First-principles data

clean W(110) vs. a-Si3N4, σ(NH2) = 4.3 nm⁻², σ(NH) = 4.3 nm⁻², initial uptake of MoCl5 after the inhibitor diethyl disulfide (100 Pa; a layer with a one-molecule gap in each cell wherever it stays), gas-phase precursor at a pressure of 10 Pa / transition-state theory on r2SCAN+rVV10 (no better than guessing on published processes) (remark: this method missed its lab check on sticking probabilities; first steps on ideal surfaces, not a film's selectivity; one patch of a glass that a learned potential made; the slab has a lower form; this approach missed its lab check on selectivity; uptake on Si3N4 may be too high; uptake on W(110) is rough) / log10 of the uptake rate ratio of W(110) to Si3N4 at 250 °C 0.0 / log10 of the uptake rate ratio of W(110) to Si3N4 at 400 °C 0.1 / log10 of the uptake rate ratio of W(110) to Si3N4 at 550 °C 0.5